Hf3SSe2Te3 (space group P3m1), +1.6% biaxial strain in the (0001) plane
functional: HSE06
calculated band gap: 0.0 eV

SrBaGeS4 (space group P2_1/m)
functional: PBEsol
calculated band gap: 2.3 eV

Ga8TeSe4S3 (space group P3m1), (0001) plane strained biaxially by -2.4%
functional: evGW0@r2SCAN
calculated band gap: 1.0 eV

D1a Ni4W, cell parameters taken from MnNi4
functional: r2SCAN
calculated band gap: 0.0 eV

WTiCSi (space group R3m)
functional: LAK
calculated band gap: 0.0 eV

PdPt2LaCa2Ge3 (space group Amm2), cell parameters taken from Ca2LaPt2PdSn3
functional: r2SCAN
calculated band gap: 0.0 eV

BaSb3 (space group P2_1/c)
functional: HSE06
calculated band gap: 0.9 eV

Sn5S2Te3 (space group R-3m)
functional: SOGGA
calculated band gap: 0.0 eV

Al2MgSiO6 (space group P-3m1)
functional: HSE06+D3(BJ)
calculated band gap: 3.2 eV

Tl3ZnAsSe4 (space group P1), (001) plane strained biaxially by +0.5%
functional: HSEsol
calculated band gap: 0.7 eV

TiSeHBr (space group R3m)
functional: HSE06+D3(BJ)
calculated band gap: 1.8 eV

Np (space group P4/nmm)
functional: revTPSS
calculated band gap: 0.0 eV
experimental value: band gap 0 eV (β, metallic, no gap)

AlAgPtRu (space group F-43m)
functional: HSE06
calculated band gap: 0.0 eV

CdAg2GeSSe3 (space group P1)
functional: TPSSh
calculated band gap: 0.8 eV

Zn3N2 (space group P-3m1)
functional: r2SCAN
calculated band gap: 0.0 eV
experimental value: Zn3N2 (Ia-3): optical gap 1.52 eV (film, direct transition assumed, optical absorption)

YOI (space group R-3m), (0001) plane strained biaxially by +2.4%
functional: HSE06+D3(BJ)
calculated band gap: 3.5 eV